DFT results

the transition state of the gas-phase protolysis Ga(C2H5)2F + HF → Ga(C2H5)F2 + C2H6, singlet path; ωB97X-D3(BJ); H-C distance (forming bond): 1.47 Å; Mayer bond order of the forming H-C bond: 0.36
vanadium trialuminide [I4/mmm, No. 139], complex formed by the carbon interstitial and an aluminum monovacancy, vacancy on the 4d Al site, D022 structure; LAK + defect scattering theory (remark: not checked against measurements; only the initial slope, as a whole at.% may add far less); average residual resistivity per at.% over crystal directions, dilute limit: 155 μΩ cm per at.%